Simulation summary

## Bi2O3 [P-421c]
r²SCANh results
calculated minimum vertical gap between the valence and conduction bands: 2.79 eV
calculated band gap with SOC: 2.60 eV
theoretical density: 8.95 g cm⁻³
formation energy with respect to competing phases: 8 meV per atom
experiment: band gap 2.58 eV (β, tetragonal), density 9.17 g/cm³ (β, metastable phase)

## LiTiPtIn [F-43m], temperature: 300
Boltzmann equation in r²SCAN results
directionally averaged lattice thermal conductivity κ_L at 300 K from the r2SCAN phonon BTE: 7.58 W/(m·K)
smallest principal value of the lattice thermal conductivity tensor at 300 K from the Boltzmann transport equation with r²SCAN: 7.58 W/(m·K)
κ_L,max/κ_L,min at 300 K (r2SCAN, BTE): 1.00
average phonon linewidth-to-frequency ratio at 300 K from the Boltzmann transport equation with r2SCAN: 0.95 %
coherence fraction κ_C/(κ_P + κ_C) at 300 K from r2SCAN BTE calculations: 2.58 %

## Co5Pt4 [Fm-3m]
DFT (r2SCAN) results
volume per atom: 13.1 Å3/atom

## Lu2PSe [P4/mmm]
r²SCAN+rVV10 results
rigidity modulus: 67 GPa
Young's modulus: 165 GPa

## LiInSb4 [Pnma], temperature: 600, bands: hse06, carriers: electrons, doping: 19
strained cells' levels (r²SCAN, without spin-orbit coupling) results
electron deformation potential: 3.4 eV

## Ac3ThBi4 [Pm-3m]
isotropic Eliashberg theory in PBEsol, with spin-orbit coupling results
superconducting transition temperature from isotropic Eliashberg theory including spin-orbit coupling: 0.0 K

## AgAlSi2As4 [I-4]
r²SCANh results
remark: without LO-TO splitting
highest-frequency Γ mode without LO–TO splitting: 401 1/cm

## Ti3MoC4 [R-3m]
DFT (r2SCAN) results
heat of formation: -0.81 eV/atom